[PBE+D3(BJ)] HgZnSSe [#156], (11-20) facet, slab thickness = 6.2 Å (remark: doubtful: it includes the strain energy of another functional's geometry): specific surface energy = 0.40 J/m2
[RPBE] ordered Ga0.5Al0.5N [#156], (11-20) facet, slab thickness = 6.3 Å (remark: doubtful: it includes the strain energy of another functional's geometry): specific surface energy = 1.84 J/m2